Simulation summary

At the r2SCAN meta-GGA level, intermetallic Fe$_7$Pt (space group Im$\bar{3}$m) shows an E$_{form}$ of -0.12 eV/atom.
According to phonons at Γ and the response to a field (r2SCAN), Bi$_2$In$_4$Se$_9$ (bismuth indium selenide) (space group P$\bar{3}$c1) (temperature: 300, bands: hse06, carriers: electrons, doping: 19) has a static dielectric constant ε$_s$ (AMSET input) of 31.2 and an effective polar-mode energy E$_{po}$ of 22 meV.
At the r2SCAN meta-GGA level, YCo$_{12}$B$_6$ (yttrium cobalt boride) (space group R$\bar{3}$m) shows a cell volume per atom of 9.8 Å^3/atom.
According to TASK, Al4Se3S (space group P63mc) has a calculated difference between the minimum direct gap and the fundamental gap with the TASK functional of 1.22 eV.
According to PBE0, CaY$_2$O$_4$ (calcium yttrium oxide) (space group Fd$\bar{3}$m) has a cell volume per atom of 15.7 Å^3/atom.
According to optB86b-vdW, HgAsP (space group P3m1) has a frequency of the lowest-lying optic mode at the zone centre of 15 cm^-1 and a frequency of the highest optical mode at q = 0 neglecting LO–TO splitting of 413 cm^-1.
According to r2SCAN meta-GGA, Ba4AlSi3 (space group Pmm2) has an E$_{form}$ of -0.46 eV/atom.
According to Boltzmann equation in r2SCAN, CdSiAsP (space group I2$_1$2$_1$2$_1$) has an orientation-averaged phonon thermal conductivity at 300 K from r²SCAN Boltzmann transport calculations of 8.79 W/(m K), a lowest principal lattice thermal conductivity at 300 K from the phonon Boltzmann equation with r2SCAN force constants of 8.37 W/(m K), a ratio of largest to smallest principal lattice thermal conductivity at 300 K from the phonon Boltzmann equation at the r²SCAN level of 1.10, an average phonon linewidth-to-frequency ratio at 300 K from the Boltzmann transport equation with r2SCAN of 1.00 % and an off-diagonal fraction κ$_{OD}$/κ$_L$ at 300 K (BTE, r2SCAN) of 1.00 %.
At the r2SCAN meta-GGA level, Zr$_3$As (zirconium arsenide) (space group P4$_2$/n) shows a B$_0$ of 124 GPa.
Measurements on BaSnS3 (monoclinic) find a density of 4.14 g/cm³ (experimental). According to r2SCAN+rVV10, BaSnS3 (space group Pnma) has a ρ$_{calc}$ of 4.79 g/cm3, a decomposition energy (negative if stable) of -18 meV/atom and a cohesive energy of 4.36 eV/atom.
In experiments on CuFeO2 (delafossite), the bulk modulus is 156 GPa (powder, 3rd-order Birch-Murnaghan fit to 10 GPa, high-pressure XRD). At the r2SCAN meta-GGA level, 2H-CuFeO$_2$ (space group P6$_3$/mmc) shows a B$_0$ of 160 GPa.
According to HSE06, on the structure from r2SCAN+U, FeP$_3$O$_9$ (space group Cc) has an ε$_{inf}$ of 2.82.
According to r2SCAN+rVV10, NaErTi$_2$O$_6$ (sodium erbium titanium oxide) (space group Pmc2$_1$) (remark: 4f levels left out) has a calculated E$_g$ of 3.37 eV.
According to AMSET without the carriers' screening of phonons (r2SCAN's bands fitted to HSE06's, with spin-orbit coupling), NaSbI$_4$ (space group C2/m) has a polar optical phonon (POP) fraction of intrinsic hole scattering at 600 K of 96 %, a best-to-worst-axis S²σ ratio at 600 K from AMSET, at the hole concentration that maximises the best-axis S²σ of 1.3, a maximum p-type power factor along the best axis at 600 K from AMSET of 2.0 μW/(cm K²), an AMSET electrical conductivity at 600 K for a hole concentration of 10¹⁹ cm⁻³ of 1 S/cm and a hole mobility at p = 10¹⁹ cm⁻³ and 600 K (AMSET) of 1 cm2/V·s.
At the HSE06 hybrid DFT level, SrCd$_2$P$_2$ (strontium cadmium phosphide) (space group P$\bar{3}$m1) shows a net spin moment of 0.00 μB per atom.
At the PBE0 level, LuInO3 (space group Ibca) shows an E$_{form}$ of -2.65 eV/atom.